Computed values

[r2SCAN+SOC] Ti2NbZn in P4/mmm, no. 123, Ta(Nb), 1 in every 8 substituted: density of states within about 0.4 eV of the Fermi level = 0.950 states/eV per atom
[PBEsol] WTi7Si5Ge3 in Pm, neutral Ti vacancy (site 3 of 7), 32-atom cell: density of states within about 0.4 eV of the Fermi level = 0.638 states/eV per atom
[PBEsol] Ta3Nb2Te4 in Cm, no. 8: density of states within about 0.4 eV of the Fermi level = 0.603 states/eV per atom, shear modulus (Hill average) = 43.65 GPa, Young's modulus (Hill average) = 114.7 GPa, highest zone-centre vibration of the computed cell = 229.9 cm⁻¹, Poisson's ratio (Hill average) = 0.314, longitudinal speed of sound in a polycrystal = 3.858 km/s
[HSE06] La2Rh3GaSi4 in P-4m2, no. 115, V(Si)^{×} (site 2 of 3), 30 atoms per supercell: density of states within about 0.4 eV of the Fermi level = 0.414 states/eV per atom
[HSE06] In10Sn4Bi in I4/m, no. 87 (remark: doubtful): density of states within about 0.4 eV of the Fermi level = 0.396 states/eV per atom
[r2SCAN] tetragonal YC2 in I4/mmm, no. 139, Nb(Y), 1 in every 8 substituted: density of states within about 0.4 eV of the Fermi level = 0.261 states/eV per atom
[rev-vdW-DF2] TiNbSi in P31m, W substituting for Ti, 1 in 9: density of states within about 0.4 eV of the Fermi level = 0.803 states/eV per atom
[HSE06] LuPdSn in P31m, no. 157, Y(Lu), 1 in every 9 substituted: density of states within about 0.4 eV of the Fermi level = 0.333 states/eV per atom
[r2SCAN] Nb6InS8 in P3, neutral In-on-S antisite (site 4 of 4), 30-atom cell: density of states within about 0.4 eV of the Fermi level = 0.338 states/eV per atom
[WC] (001) Y2Pt surface in Pnma, no. 62, 17.4 Å thick film: density of states within about 0.4 eV of the Fermi level = 0.951 states/eV per atom
[HSE06] Ti2Pt2CoCu3 in Pm, no. 6: density of states within about 0.4 eV of the Fermi level = 0.293 states/eV per atom
[PBEsol] Nb5WCN5 in Cm: density of states within about 0.4 eV of the Fermi level = 0.228 states/eV per atom
[HSE06] La3Rh2AgIn3 in P31m, no. 157, La(In)^{×}, 27 atoms per supercell: density of states within about 0.4 eV of the Fermi level = 0.509 states/eV per atom
[HSE06] Ti2Sn in Cmcm, no. 63, In(Sn), 1 in every 12 substituted (remark: doubtful: it relaxed to a cell whose proportions differ from the given one's by over 8%): density of states within about 0.4 eV of the Fermi level = 0.701 states/eV per atom
[TM] Ag2GaS3 in Cc, no. 9: density of states within about 0.4 eV of the Fermi level = 0.527 states/eV per atom
[HSE06] orthorhombic LaFeO3 in Pnma, Ba substituting for La, 1 in 8: density of states within about 0.4 eV of the Fermi level = 0.081 states/eV per atom, spin polarisation near the Fermi level = 100 %, net spin moment of the cell = 39 μB, largest spin moment on one atom = 4.126 μB
[r2SCAN+rVV10] VNi14Ga in P4/mmm (remark: doubtful): density of states within about 0.4 eV of the Fermi level = 0.996 states/eV per atom, spin polarisation near the Fermi level = -64.17 %, largest spin moment on one atom = 0.951 μB
[HSE06] MnAl6 in Cmcm, no. 63, Cd(Al) (site 1 of 3), 1 in every 36 substituted: density of states within about 0.4 eV of the Fermi level = 0.221 states/eV per atom
[r2SCAN] ZrTi2TaN4 in P2/m, Sb substituting for Ta, 1 in 4: density of states within about 0.4 eV of the Fermi level = 0.390 states/eV per atom
[PBEsol] SrAg7Zn5 in C2, no. 5, V(Ag)^{×} (next to 7 Ag, 1 Sr and 6 Zn), 26 atoms per supercell: density of states within about 0.4 eV of the Fermi level = 0.362 states/eV per atom
[AM05] SrZnSi in P63/mmc, no. 194, V(Sr)^{×}, 24 atoms per supercell: density of states within about 0.4 eV of the Fermi level = 0.424 states/eV per atom
[r2SCAN] Ti4SiN2 in Cmcm, no. 63, Ti(Si)^{×}, 42 atoms per supercell: density of states within about 0.4 eV of the Fermi level = 0.532 states/eV per atom
[LDA] Ca2LaN2 in R-3m, no. 166, V(La)^{×}, 35 atoms per supercell: density of states within about 0.4 eV of the Fermi level = 0.213 states/eV per atom
[r2SCAN] La6AsP2Se3 in C2/m, neutral As interstitial, 36-atom cell: density of states within about 0.4 eV of the Fermi level = 0.357 states/eV per atom
[SOGGA] VPt3S8 in P-3m1, no. 164, Bi(Pt) (site 1 of 2), 1 in every 9 substituted: density of states within about 0.4 eV of the Fermi level = 0.320 states/eV per atom, spin polarisation near the Fermi level = 55.76 %, largest spin moment on one atom = 1.224 μB
[r2SCAN] SnSi5C2Ge4 in P1, neutral Sn-on-Ge antisite (site 2 of 4), 24-atom cell: density of states within about 0.4 eV of the Fermi level = 0.171 states/eV per atom
[PBEsol] MoIr2Rh in Cmcm, Ni substituting for Rh, 1 in 8: density of states within about 0.4 eV of the Fermi level = 0.720 states/eV per atom
[PBEsol] HfNbN2 in P-6m2, no. 187, P(N) (next to 3 Hf and 3 Nb), 1 in every 24 substituted: density of states within about 0.4 eV of the Fermi level = 0.307 states/eV per atom
[HSE06] Ti3TaRu2 in P4/mmm, no. 123, Mo(Ta), 1 in every 4 substituted: density of states within about 0.4 eV of the Fermi level = 0.493 states/eV per atom
[PBEsol] Nb6FeRh in Pm-3, Pt substituting for Rh, 1 in 4 (remark: doubtful: the average over energy may be far from the value at the Fermi level itself, and can even change the other way): density of states within about 0.4 eV of the Fermi level = 0.879 states/eV per atom
[HSE06] La5Rh2Au in Fmmm, Ag substituting for Rh, 1 in 8: density of states within about 0.4 eV of the Fermi level = 0.875 states/eV per atom
[r2SCAN+SOC] Ba2NiSbO6 in Fm-3m: density of states within about 0.4 eV of the Fermi level = 0.192 states/eV per atom